DFT results

Crystal; Symmetry; Case; Functional; Result
hexagonal tantalum diboride (TaB2); P6/mmm, No. 191; Sn diffusing interstitially; DFT-r2SCAN; "local magnetic moment on Sn in the most stable configuration 0 μ_B; relaxation volume in the lowest-energy state 32.8 Å^3; shortest Sn–B interatomic distance in the most stable configuration 2.11 Å; shortest Sn–Ta interatomic distance in the most stable configuration 2.66 Å"
hexagonal Ti2AlC; P6_3/mmc, No. 194; Sn diffusing interstitially; DFT-r2SCAN; "local magnetic moment on Sn in the most stable configuration 0 μ_B; relaxation volume in the lowest-energy state 15.2 Å^3; shortest Sn–Ti interatomic distance in the most stable configuration 2.89 Å; shortest Sn–Al interatomic distance in the most stable configuration 3.09 Å"